Computed values

Within HSE06, monoclinic Ga8N2AsP3Sb2 in No. 5 is found to have a mixing energy relative to Ga4NAs2Sb and Ga4NP2Sb in the I-42m structure of 1.046 meV atom⁻¹.